Simulation summary

Q: What does DFT-LDA give for polar Pca2₁ HfO2 containing Ni on 6.25% of cation sites together with compensating O-site vacancies on 3.12% of O sites (stress-free, one quasi-random Hf30Ni2O62 cell) (remark: not checked against measurements)?
A: The unit-cell parameter a is 5.160 Å, the cell parameter b is 4.973 Å and the c-axis length is 5.010 Å.

Task: estimate the r2SCAN + Landauer transport result for the hcp Ru(0001) / 7 Cl atoms per nm² / hcp Ru(0001) junction (listed from the bottom up, close-packed rows parallel) (remark: this method missed its lab check on sharp joins of pure metals; an idealized interface).
Answer: resistance–area product (RA) 0.953 fΩ m², average electron reflection coefficient 61.8 % and Landauer G/A 0.6483 ×10¹⁵ S/m²

Task: estimate the GGA-PBEsol result for the band of the torsion of OH bonded to Mo (one mode per cell) at the reacting site after the step O-MoCl4* + H2O → O-MoCl3(OH)* + HCl (earlier: MoCl5 binds at O-H and loses Cl as HCl) on α-cristobalite SiO2(101) surface with 4.9 single silanol groups per nm² (1.6 nm² cell) (remark: not checked against measurements; the product may have lower forms; less sure, as it couples to atoms that were held).
Answer: integrated IR absorption intensity per cell, polarised along the surface normal 54 km/mol

Q: What does a collision-limit estimate on PBE0-D3(BJ) give for the gas-phase reaction InCl2(NHMe) → InCl2 + NHMe (remark: not checked against measurements)?
A: The log10(k∞,max/s⁻¹) at 200 °C is -7.6, the log10(k∞,max/s⁻¹) at 300 °C is -3.0 and the log10(k∞,max/s⁻¹) at 400 °C is 0.2.

Q: What does HSE give for a regular Al-O bond near the interface of Al2O3 on As-terminated In0.5Ga0.5As(001) (1.0 Å into the amorphous Al2O3 from interface 1, the upper As-terminated (001) face of In0.5Ga0.5As against Al2O3, total charge 0, reaction: Al-O + H2O → Al-OH + H-O) (remark: one path at one site in one model; the bonds that change differ from those named; the reactants have a lower arrangement; not checked against measurements)?
A: The forward activation energy is 1.00 eV and the reaction energy (negative = exothermic) is -1.69 eV.

Q: What does r2SCAN+rVV10 on r2SCAN geometries give for Ca_i in a-SiCN:H ([H] = 39 at.%) (charge +1, Fermi level at mid-gap, mean over cells' lowest sites) (remark: not checked against measurements; the glass is a bond-switching model; charge or spin leaves the guest in some cells; the glass settled further in some cells)?
A: The solution energy referenced to bulk Ca is -0.05 eV and the dissolution energy with respect to a free Ca atom is -2.28 eV.

Q: What does r2SCAN-D4//PBE0-D3(BJ) give for the gas-phase reaction SnCl3(NHEt) → SnCl3 + NHEt (remark: not checked against measurements)?
A: The bond dissociation energy at 298 K (as an enthalpy) is 244.1 kJ mol⁻¹.

Q: What does RPBE-D3//r2SCAN+rVV10 give for CF3COOH adsorbate on a hydroxylated monoclinic HfO2(-111) surface with terminal and bridging OH coverages of 2.3 and 2.3 per nm², respectively (coverage 0.76 per nm², reacted: split into C2O2F3 (on Hf) and H (on O), 1 O-H bond opened) (remark: not checked against measurements; other products may be lower)?
A: The energy of reactive adsorption from the gas phase, negative for exothermic adsorption is -2.08 eV.

Task: estimate the r²SCAN result for an O atom (bonded to 1 In and 3 Zn; 3.23 Å from the defect) at an O vacancy (charge 0; the missing O was bonded to 2 In and 1 Ga; nearest metals Ga at 1.5 Å, In at 1.8 Å, Zn at 3.2 Å, In at 3.3 Å and Zn at 3.4 Å) in amorphous mixed oxide of indium, gallium and zinc in the atomic proportions 5:1:6 (remark: not checked against measurements; a learned potential made the glass; includes a lasting rearrangement of the glass; with the core hole its sign may differ).
Answer: initial-state O 1s core-level shift (CLS) from the mean O binding energy in the defect-free film -0.02 eV and ΔEB(O 1s, initial state) with respect to the same site in the defect-free cell -0.18 eV

Q: What does scalar-relativistic r2SCAN give for the isolated neutral Ca–Ag diatomic system (lowest electronic state found, positive if the Ag end is positive)?
A: The dipole moment at a separation of 1.2 Å is -5.32 D, the dipole moment at a separation of 1.3 Å is -5.60 D, the dipole moment at a separation of 1.4 Å is -5.69 D, the dipole moment at a separation of 1.5 Å is -5.70 D, the dipole moment at a separation of 1.6 Å is -0.71 D and the dipole moment at a separation of 1.8 Å is -0.92 D.

Q: What does GGA-PBEsol give for Al6 cluster on freestanding monolayer MoS2 with one in 16 top S atoms missing (lowest form found, unreacted with the surface) (remark: the same calculation in r2SCAN+rVV10 missed its lab check)?
A: The excess energy per atom relative to the bulk metal is 0.85 eV and the average energy per atom needed to remove all atoms of the cluster from the surface to vacuum as free atoms is 2.96 eV.

Q: What does r²SCAN give for the Vac_O defect in hexagonal lanthanum sesquioxide (space group P-3m1) (on the O site with 6 La neighbours at a mean 2.73 Å, net spin 0 μB at charge 0 and 1 μB at charge -1) (remark: one charge is never the lowest (negative U); one charge would lose its carrier to a band; the host itself traps this carrier about as well; this method missed its lab check)?
A: The trap level Et − Ev (0/1-) is 4.28 eV and the trap depth Ec − Et (0/1-) is -0.05 eV.